DFT results

crystal & system & method & remark & smallest bond length d(O–Mo) [angstrom] & largest bonded O–Mo distance [angstrom] & O–Si bond length to the adsorbate [angstrom] \\
\hline
(110) surface of molybdenum with a 2×1 superstructure of oxygen in threefold hollows at half-monolayer coverage & surface O atom (bonded to 3 Mo, and to Si of the adsorbate; 0.3 Å above the adsorbate-free surface's top heavy atom) beside reacted SiMe3Cl (split into C3H9Si (on O) and Cl (on Mo)), coverage 0.89 per nm² & r2SCAN+rVV10 & other products may be lower & 2.12 & 2.25 & 1.72 \\